{"formula": "KIBr", "sg": "#8", "xc": "GGA-PBEsol", "mean distance from the K site to its 8 nearest neighbours [Å]": 3.519}